monoclinic Li₃Ce₂USe₆ in C2/m, No. 12 by DFT-r2SCAN => magnetic moment per atom 0.4 μB per atom
tetragonal GaCrRhO₆ in P4₂nm, No. 102 by DFT-r2SCAN => magnetic moment per atom 0.0 μB per atom
tetragonal Ni₄Pd₁₅Pt in P4/mmm, No. 123 by DFT-r2SCAN => magnetic moment per atom 0.5 μB per atom
C5H3Ag2N2O5V in P-1 by r2SCAN+rVV10 => magnetic moment per atom 0.0 μB per atom